Computed values

1. N3Ti2Zr2 (100) surface [C2/m], N termination above Zr and, on the other side, Zr termination above Ti: DFT (r2SCAN) average surface energy 2.76 J/m², average of the principal surface stresses (mean of both faces, tension positive) -0.1 N/m
2. beta-silver vanadium trioxide (60-1) surface [Cm], O termination above O, 2 O, AgV2 (out of AgV3), Ag (out of Ag2V) and O and, on the other side, O termination above 3 O, AgV (out of Ag2V), V (out of AgV3), Ag and 2 O: DFT (r2SCAN) average surface energy 0.45 J/m², average of the principal surface stresses (mean of both faces, tension positive) 0.5 N/m
3. Be13Ca (110) surface [Fm-3c], CaBe termination above Be and, on the other side, Be termination above 2 Be: DFT (r2SCAN) average surface energy 2.33 J/m², average of the principal surface stresses (mean of both faces, tension positive) 1.0 N/m
4. Ba4Ir3O10 [Cmce], (021) surface, ending in BaO over Ir and, on the other side, ending in Ba over O: DFT (r2SCAN) average surface energy 1.02 J/m², average of the principal surface stresses (mean of both faces, tension positive) 0.5 N/m
5. Mg6HfS8 [Fm-3m], (100) surface, ending in Mg4S4 over Mg2HfS4 and, on the other side, ending in Mg2HfS4 over Mg4S4: DFT (r2SCAN) average surface energy 0.50 J/m², average of the principal surface stresses (mean of both faces, tension positive) 1.3 N/m
6. Cu3AsSe2S2 [Fmm2], (100) surface, ending in Cu2S2 over CuAsSe2 and, on the other side, ending in CuAsSe2 over Cu2S2: DFT (r2SCAN) average surface energy 0.30 J/m², average of the principal surface stresses (mean of both faces, tension positive) 0.6 N/m
7. MnAuSn [F-43m], (111) surface, ending in Sn over Au and, on the other side, ending in Mn over Au: DFT (r2SCAN) average surface energy 1.00 J/m², average of the principal surface stresses (mean of both faces, tension positive) -0.8 N/m
8. Ba3O9Rh2Ru (10-11) surface [R3m], BaO termination above Ba, O, 2 O and Rh and, on the other side, Ba termination above O, 2 O and Ru: DFT (r2SCAN) average surface energy 0.85 J/m², average of the principal surface stresses (mean of both faces, tension positive) 0.5 N/m
9. Ag2AuMg2Sc2Zn (001) surface [P-4m2], AgAu termination above ScMg and, on the other side, ScMg termination above AgZn: DFT (r2SCAN) average surface energy 1.41 J/m², average of the principal surface stresses (mean of both faces, tension positive) 1.3 N/m
10. Ba3Cu2O5 (112) surface [Immm], BaO termination above Cu and, on the other side, Cu termination above O: DFT (r2SCAN) average surface energy 0.75 J/m², height of occupied surface states above the valence-band maximum (VBM) 0.33 eV, E_CBM − E_SS (lowest unoccupied surface state) 0.16 eV, average of the principal surface stresses (mean of both faces, tension positive) 0.2 N/m
11. PPtTm (10-11) surface [P-6m2], Pt termination above Tm and, on the other side, P termination above Tm: DFT (r2SCAN) average surface energy 1.25 J/m², average of the principal surface stresses (mean of both faces, tension positive) 0.6 N/m
12. pyrochlore bismuth ruthenium oxide (100) surface, Bi (out of Bi2Ru2) termination above 3 O (out of 5 O) and O and, on the other side, 2 O (out of 5 O) termination above O, BiRu2 (out of Bi2Ru2) and O: DFT (r2SCAN) average surface energy 1.22 J/m², average of the principal surface stresses (mean of both faces, tension positive) 0.2 N/m
13. GeV5 (110) surface [Cmmm], V termination above V, V, V and V and, on the other side, Ge termination above V: DFT (r2SCAN) average surface energy 2.59 J/m², average of the principal surface stresses (mean of both faces, tension positive) 1.9 N/m
14. Sc2AlF9 [P-3m1], (10-10) surface, ending in half a plane of F over AlF and, on the other side, ending in half a plane of F over F: DFT (r2SCAN) average surface energy 0.87 J/m², height of occupied surface states above the valence-band maximum (VBM) 0.82 eV, average of the principal surface stresses (mean of both faces, tension positive) 0.0 N/m
15. La3O7Sb (001) surface [Cmcm], La2O3 termination above 2 O and, on the other side, 2 O termination above LaSb: DFT (r2SCAN) average surface energy 1.09 J/m², E_CBM − E_SS (lowest unoccupied surface state) 0.19 eV, average of the principal surface stresses (mean of both faces, tension positive) 0.2 N/m
16. Al5AuBaPt (011) surface [Imm2], Ba termination above Al and, on the other side, Al termination above Pt: DFT (r2SCAN) average surface energy 1.22 J/m², average of the principal surface stresses (mean of both faces, tension positive) 0.6 N/m
17. Ru2Sn3 (102) surface [P-4c2], Sn termination above Sn and Sn and, on the other side, Sn termination above Sn and 2 Ru: DFT (r2SCAN) average surface energy 1.31 J/m², average of the principal surface stresses (mean of both faces, tension positive) 1.5 N/m
18. AlY5Zn4 (001) surface [P4/mmm], Y termination above Zn, Y, Zn, Y, Zn, Y and Al and, on the other side, Zn termination above Y and Al: DFT (r2SCAN) average surface energy 1.37 J/m², average of the principal surface stresses (mean of both faces, tension positive) 0.9 N/m
19. BrLi6O5P (211) surface [F-43m], Br (out of O2PBr) termination above Li, O and 2 Li and, on the other side, Li2O2 termination above O2P (out of O2PBr) and Li: DFT (r2SCAN) average surface energy 0.75 J/m², height of occupied surface states above the valence-band maximum (VBM) 0.72 eV, E_CBM − E_SS (lowest unoccupied surface state) 1.40 eV, average of the principal surface stresses (mean of both faces, tension positive) 0.2 N/m
20. MgRh2Sc3 (101) surface [P4/mmm], half a layer of ScMg termination above Sc: DFT (r2SCAN) average surface energy 1.67 J/m², average of the principal surface stresses (mean of both faces, tension positive) 0.8 N/m
21. Al8Cu4Nd (101) surface [I4/mmm], half a layer of Al termination above Al and Cu2Al2 and, on the other side, half a layer of Al termination above NdCu2Al2: DFT (r2SCAN) average surface energy 1.27 J/m², average of the principal surface stresses (mean of both faces, tension positive) 1.7 N/m
22. Co4Ge7Zr4 (110) surface [I4/mmm], half a layer of Ge termination above Ge and, on the other side, half a layer of Ge termination above 2 Ge and Zr: DFT (r2SCAN) average surface energy 1.72 J/m², average of the principal surface stresses (mean of both faces, tension positive) 1.6 N/m
23. Sb3Sn3Y10 (10-11) surface [P-62m], Sb termination above Y and, on the other side, 2 Y termination above Sn: DFT (r2SCAN) average surface energy 1.13 J/m², average of the principal surface stresses (mean of both faces, tension positive) 1.1 N/m
24. C12La21Mn8Sb7 (111) surface [Fm-3m], Mn termination above 3 C and, on the other side, La termination above Mn: DFT (r2SCAN) average surface energy 0.96 J/m², average of the principal surface stresses (mean of both faces, tension positive) 0.8 N/m